- AgTaS₃ (Cmcm), substitutional gold on the silver site, 1-in-6 replacement: DFT-r2SCAN substitution energy E_sub 0.31 eV
- TiVPt₆ (P4/mmm), substitutional gold on the platinum site (next to 8 Pt and 4 V), 1-in-24 replacement: DFT-r2SCAN substitution energy E_sub 0.79 eV
- TaMoN (P4/nmm), substitutional antimony on the molybdenum site, 1-in-8 replacement: LAK (remark: doubtful: it includes the strain energy of another functional's geometry) substitution energy E_sub 2.86 eV
- hexagonal GaN, substitutional calcium on the gallium site, 1-in-18 replacement: DFT-PBEsol substitution energy E_sub 1.86 eV